First-principles data

Crystal & Space group & Case & Method & Remark & Result & measured \\
\hline
Ga$_{2}$SeS & R3m, no. 160 & - & PBEsol & - & volume 19.4 Å³/atom & - \\
MgZn5CdO7 & Cm & - & LDA & - & formation energy -1.93 eV/atom & - \\
CoCuPt8 & Cmmm & - & HSE06 & - & density of states within about 0.2 eV of the Fermi level 0.523 states/eV per atom; spin polarisation near the Fermi level -31.89 %; largest spin moment on one atom 2.485 μB & - \\
Mn$_{2}$CoGe & F-43m, no. 216 & +0.75% [001] uniaxial strain & PBEsol & doubtful & volume 11.3 Å³/atom & - \\
2H-SiC & - & +2.4% [1-100] uniaxial strain & r2SCAN & - & lattice constant a 3.127 Å; lattice constant c 5.039 Å; density 3.166 g/cm³; mean distance to the nearest neighbour 1.891 Å; shortest distance from Si to its first shell of neighbours 1.891 Å; longest distance from Si to its first shell of neighbours 1.909 Å & unstrained SiC (2H wurtzite, P63mc): density 3.2 g/cm³ (single crystal, X-ray density, X-ray diffraction); unstrained SiC (2H, P63mc): a = 3.076, c = 5.048 Å \\
MoAsP & C2/m, no. 12 & - & LDA & - & volume 15.3 Å³/atom & - \\
ZrV4W & F-43m & - & r2SCAN & - & lattice constant a 7.141 Å; density 8.734 g/cm³; mean distance to the nearest neighbour 2.666 Å; shortest distance from V to its first shell of neighbours 2.519 Å; longest distance from V to its first shell of neighbours 2.530 Å & - \\
NbAu$_{5}$ & Cmmm, no. 65 & -0.8% [001] uniaxial strain & r2SCAN & - & lattice constant a 4.387 Å; lattice constant b 12.13 Å; lattice constant c 3.974 Å; density 16.92 g/cm³; mean distance to the nearest neighbour 2.808 Å; shortest distance from Au to its first shell of neighbours 2.806 Å & - \\